Calculated properties

With PBEsol, we obtain for Ir<sub>3</sub>RhAl<sub>4</sub> (P2/m, no. 10) an optical reflectance for 589 nm light of 54.51 %, an index of refraction n for 589 nm light of 2.781, an Im(ñ) at 589 nm of 3.187, an index of refraction n for 193 nm light of 2.236 and an Im(ñ) at 193 nm of 1.795. Calculations on MgMnCu4Zn2 (P4/mmm) with r2SCAN yield an optical reflectance for 589 nm light of 73.89 %, an index of refraction n for 589 nm light of 1.479, an Im(ñ) at 589 nm of 4.064, an index of refraction n for 193 nm light of 0.917 and an Im(ñ) at 193 nm of 1.831.